methylated amorphous SiO₂ with 2.8 Si-CH₃/nm² and 1.4 OH/nm² (model of SiOCH), reaction O-H* + Ru(tmm)(CO)3 → O-Ru(CO)3(tmm·H)* (Ru(tmm)(CO)3 = tricarbonyl(trimethylenemethane)ruthenium) at a full inhibitor layer of butanoic acid (bound by nPrCOOH + OH* → C4H7O2* + H2O; 0.7 per nm²), in-plane cell area 1.45 nm², pressure of the gas 10 Pa
functional: transition-state theory on ωB97M-V//r²SCAN+rVV10
remark: not checked against measurements; one patch of a glass that a learned potential made; the slab may have a lower form; with estimated vibrations
log k (base 10, k in s⁻¹) for the surface reaction from the adsorbed state at 250 °C: -13.2

amorphous Al₂O₃ with 7.2 OH/nm², reaction O-[C4H12NSi]* + MoOCl4 → O-MoCl4(O[C4H12NSi])* at a full inhibitor layer of bis(dimethylamino)dimethylsilane (bound by SiMe2(NMe2)2 + H* → SiC4H12N* + C2H7N; 1.8 per nm²), in-plane cell area 1.11 nm², pressure of the gas 10 Pa
functional: transition-state theory on HSE06-D3(BJ)//r²SCAN+rVV10
remark: not checked against measurements; from a constrained structure, not a true saddle; its electronic state is in doubt; one patch of a glass that a learned potential made; the slab has a lower form; with estimated vibrations
log k (base 10, k in s⁻¹) for the surface reaction from the adsorbed state at 400 °C: 0.2

bare Ru(0001), reaction [C6H17N2Si]* + HfCp2Cl2 → Cl* + [C6H17N2Si]Hf(C5H5)2Cl* (HfCp2Cl2 = dichlorobis(cyclopentadienyl)hafnium) at a full inhibitor layer of bis(dimethylamino)dimethylsilane (bound by SiMe2(NMe2)2 → SiC6H17N2* + ½ H2; 1.9 per nm²), 1.57 nm² cell, gas at 10 Pa
functional: transition-state theory on rev-vdW-DF2//r²SCAN+rVV10
remark: not checked against measurements; from a constrained structure, not a true saddle; the true top may be higher; with estimated vibrations
log k (base 10, k in s⁻¹) for the surface reaction from the adsorbed state at 250 °C: -7.2

a-Si₃N₄ surface bearing 4.3 NH₂ groups and 4.3 NH groups per nm², reaction [C5H7O2]* + Hf(MeCp)2Me(OMe) → Me* + [C5H7O2]Hf(MeCp)2(OMe) (Hf(MeCp)2Me(OMe) = methoxo(methyl)bis(methylcyclopentadienyl)hafnium) at a full inhibitor layer of acetylacetone (enol) (bound by Hacac + NH2* → C5H7O2* + NH3; 3.4 per nm²), less one molecule per cell,, in-plane cell area 1.16 nm², pressure of the gas 10 Pa
functional: transition-state theory on ωB97M-V//r²SCAN+rVV10
remark: not checked against measurements; a higher saddle may lie on the way; an unconfirmed saddle; its edge-sharing tetrahedra may be unusually reactive; one patch of a glass that a learned potential made; the slab has a lower form; with estimated vibrations
log k (base 10, k in s⁻¹) for the surface reaction from the adsorbed state at 250 °C: -24.0

amorphous HfO₂ with 6.7 OH/nm², reaction O-[C4H12NSi]* + Hf(NEtMe)4 → O-Hf(NEtMe)3* + [C4H12NSi]NEtMe (Hf(NEtMe)4 = tetrakis(ethylmethylamido)hafnium) at a full inhibitor layer of bis(dimethylamino)dimethylsilane (bound by SiMe2(NMe2)2 + H* → SiC4H12N* + C2H7N; 1.7 per nm²), less one molecule per cell,, in-plane cell area 1.19 nm², pressure of the gas 10 Pa
functional: transition-state theory on ωB97M-V//r²SCAN+rVV10
remark: not checked against measurements; crowded by its periodic images; from a constrained structure, not a true saddle; one patch of a glass that a learned potential made; with estimated vibrations
log k (base 10, k in s⁻¹) for the surface reaction from the adsorbed state at 250 °C: -2.7

clean (110) facet of W, reaction Mo(NtBu)2(NMe2)2 → Mo(NtBu)2(NMe2)* + NMe2* (Mo(NtBu)2(NMe2)2 = bis(tert-butylimido)bis(dimethylamido)molybdenum) at a full inhibitor layer of butylphosphonic acid (bound by BuPO3H2 → PC4H10O3* + ½ H2; 5.4 per nm²), in-plane cell area 1.48 nm², pressure of the gas 10 Pa
functional: transition-state theory on rev-vdW-DF2//r²SCAN+rVV10
remark: not checked against measurements; a surface atom is drawn up, over an unknown barrier; from a constrained structure, not a true saddle; its electronic state is in doubt; with estimated vibrations
log k (base 10, k in s⁻¹) for the surface reaction from the adsorbed state at 250 °C: -100.2